Computed values

| formula | system | method | remark | ionisation energy [eV] |
|---|---|---|---|---|
| W2Se3Te | sheet, -1% biaxial strain in its plane | PBE | doubtful | 5.14 |
| YOBr | sheet | rev-vdW-DF2 | - | 7.37 |
| ordered Hf$_{0.5}$Zr$_{0.5}$S$_2$ | isolated sheet, +3% in-plane biaxial strain | LDA | - | 6.79 |
| BiBr$_3$ | isolated sheet | LAK | - | 7.65 |
| MgSn$_2$O$_3$ | isolated sheet, uniaxial strain of +4% parallel to the shortest primitive vector | HSE06@PBE | - | 5.51 |
| ZrPtS$_2$Se$_2$ | isolated sheet, in-plane uniaxial ε = +1.5%, ⊥ shortest lattice translation | HSE06@PBE | doubtful | 5.85 |
| GeSb$_2$Te$_4$ | isolated sheet, +3% in-plane biaxial strain | PBEsol | doubtful | 5.30 |
| ScGe2SbS5 | sheet, +0.5% biaxial strain in its plane | PBE | doubtful | 6.46 |
| W2Te3S | sheet | HSE06@PBE | doubtful | 4.70 |
| HfSnS$_4$ | isolated sheet | PBEsol | - | 6.61 |
| Pb2SSe | sheet, +0.5% biaxial strain in its plane | r2SCAN | - | 4.47 |
| ZrSe3 | sheet, -0.8% biaxial strain in its plane | r2SCAN | - | 5.40 |
| PtSe$_2$ | isolated sheet | HSEsol | - | 6.25 |
| Zr$_3$S$_2$Se$_4$ | isolated sheet | r2SCAN | doubtful | 5.98 |
| ordered GaSe$_{0.5}$S$_{0.5}$ | isolated sheet | r2SCAN | doubtful | 6.35 |
| TlGaSSe | isolated sheet | HSE06 | doubtful | 5.75 |